We ran DFT (r2SCAN) on Ag2HgSiOTe3 [Cm] and found that its theoretical band gap Eg is 0.54 eV. When the (010) surface plane of Bi2InS4Cl [C2/m] (9.7 Å film) is calculated with hybrid DFT (HSE06), the theoretical band gap Eg is 2.44 eV. When SnAt2 [C2/m] is calculated with optB86b-vdW, the theoretical band gap Eg is 1.03 eV. We ran DFT (PBEsol) on Fe4PdPtNi10 [P2/m] and found that its theoretical band gap Eg is 0.00 eV. When the (110) surface plane of ordered CoGa0.5Al0.5 [Fm-3m] (6.0 Å film) is calculated with DFT (r2SCAN), the theoretical band gap Eg is 0.00 eV. When a 2D slab of ZrNbSe4 [P2/m] (2 layers) is calculated with HSE06+D3(BJ), the theoretical band gap Eg is 0.00 eV. We ran hybrid DFT (HSE06) on Co3PdNi2 [P-6m2] and found that its theoretical band gap Eg is 0.00 eV. We ran hybrid DFT (HSE06) on ordered NbW0.8Mo0.2 [P4/mmm] and found that its theoretical band gap Eg is 0.00 eV. When the (100) surface of Ca2HfO4 [Pbam] (14.2 Å film) is calculated with hybrid DFT (HSE06), the theoretical band gap Eg is 3.59 eV. When the (001) surface plane of Ti2ZnO [Cmcm] (6.2 Å film) is calculated with DFT (PBEsol), the theoretical band gap Eg is 0.00 eV. We ran hybrid DFT (HSE06) on the (110) surface plane of Zr4Ru [I4/m] (11.0 Å film) and found that its theoretical band gap Eg is 0.00 eV. When Ti3WNi2 [P4/mmm] is calculated with SOGGA, the theoretical band gap Eg is 0.00 eV. We ran hybrid DFT (HSE06) on the (11-20) surface plane of cadmium carbodiimide [R-3m] (15.9 Å film) and found that its theoretical band gap Eg is 3.33 eV. When the (010) surface of Rb2Pd3S4 [Fddd] (10.7 Å film) is calculated with WC, the theoretical band gap Eg is 0.00 eV. We ran hybrid DFT (HSE06) on Ni5Co6 [C2/m] and found that its theoretical band gap Eg is 0.00 eV. When the (110) surface plane of Pt4Ni [I4/m] (12.9 Å film) is calculated with DFT (PBEsol), the theoretical band gap Eg is 0.00 eV. When the (001) surface plane of La4Zn2O [I4/mmm] (21.8 Å film) is calculated with HSE12, the theoretical band gap Eg is 0.00 eV. When Pb3CdSnTe5 [Cm] is calculated with hybrid DFT (HSE06), the theoretical band gap Eg is 0.69 eV. When BaCuBi [I41md] is calculated with DFT (r2SCAN), the theoretical band gap Eg is 0.00 eV. We ran r2SCAN+SOC on the (111) surface plane of Cu3Au-type MgPt3 (4.5 Å film) and found that its theoretical band gap Eg is 0.00 eV. We ran vdW-DF-cx on CuSbSe [Pmn21] and found that its theoretical band gap Eg is 0.00 eV. We ran hybrid DFT (HSE06) on the (100) surface plane of AuSn3Sb [P21/c] (9.6 Å film) and found that its theoretical band gap Eg is 0.00 eV. When the (010) surface plane of Cu2GeS2Se [Imm2] (5.6 Å film) is calculated with HISS, the theoretical band gap Eg is 1.43 eV. We ran PBEsol+DMFT on the (010) surface plane of Ca2Mn2P2N [C2/m] (9.2 Å film) and found that its theoretical band gap Eg is 0.00 eV. When the (001) surface plane of beryllium diphosphide [P41212] (17.0 Å film) is calculated with HSEsol, the theoretical band gap Eg is 2.00 eV. When Ag2CuIn4 [C2/m] is calculated with DFT-LDA, the theoretical band gap Eg is 0.00 eV. When TiMn2Ga5 [I4/mmm] is calculated with HISS, the theoretical band gap Eg is 0.00 eV. When Mn4SiGe3 [R3] is calculated with hybrid DFT (HSE06), the theoretical band gap Eg is 0.00 eV. When Ba3AsPS8 [P3m1] is calculated with hybrid DFT (HSE06), the theoretical band gap Eg is 2.46 eV. When Sc2SnN [P63/mmc] is calculated with MS0, the theoretical band gap Eg is 0.00 eV. We ran hybrid DFT (HSE06) on the (110) surface plane of TiNb [I4/mmm] (11.4 Å film) and found that its theoretical band gap Eg is 0.00 eV. When the (001) surface plane of K2NiF4-type calcium orthosilicate (11.6 Å film) is calculated with TASK (remark: doubtful), the theoretical band gap Eg is 3.80 eV.